Computed values

(100) Heusler Ru₂HfSn surface [Fm3̄m, No. 225]; r2SCAN; WF 3.5 eV
Be2 Cu1 Hg1 In1 Te5 [P1, No. 1]; r2SCAN; theoretical minimum vertical gap between the valence and conduction bands 1.23 eV; theoretical electronic band gap Eg with SOC included 1.06 eV